Calculated properties

With r2SCAN+rVV10, we obtain for HBr adsorbed on Ge(111), with one H on each top Ge atom (coverage 0.80 per nm², intact) a minimum nonbonded H(ads)···H(surf) distance of 1.76 Å and a maximum adsorption-induced Br–H bond length change of 0.014 Å.